First-principles data

r²SCAN gives the V_N + 2H defect close to the interface of Si3N4 on the polar faces of GaN (GaN(0001)/a-Si3N4, Ga face, interface 1, distance 5.1 Å into a-Si3N4) (remark: one site in one model; includes a wider rearrangement of the stack; the passivant doesn't stay bonded at the defect; not checked against measurements) a passivation reaction energy (negative if exothermic) exchanging atoms with H2 molecules (Fermi level at mid-gap of GaN) of -0.85 eV.

r²SCAN gives V on Si's site with added H near the interface of nitrided SiO2 on the polar faces of 4H-SiC (3.1 Å from interface 1 into the 4H-SiC, Si-face (0001) 4H-SiC in contact with nitrided SiO2) (remark: one site in one model; not checked against measurements) a passivation reaction energy (negative if exothermic) exchanging atoms with H2 molecules (Fermi level at mid-gap of 4H-SiC) of 0.93 eV.

r²SCAN predicts that missing O atom with 2 H atoms added, near the boundary of amorphous ZrO2 on amorphous SiO2 (a-ZrO2 side of interface 1, d = 1.2 Å) (remark: one site in one model; the defect moves or rebonds away from this site; a lower structure may be missing; the passivant doesn't stay bonded at the defect; a nearby site is lower; a lower state of another sort isn't counted; not checked against measurements) has a passivation reaction energy (negative if exothermic) exchanging atoms with H2 molecules (Fermi level at mid-gap of amorphous ZrO2) of 0.35 eV.

HSE predicts that a Si vacancy with added 3 H near the interface of amorphous SiO2 on amorphous InGaZnO4 (a-SiO2 side of interface 1, d = 1.8 Å) (remark: one site in one model; includes a wider rearrangement of the stack; not checked against measurements) has a passivation reaction energy (negative if exothermic) exchanging atoms with H2 molecules (Fermi level at mid-gap of amorphous InGaZnO4) of -5.78 eV.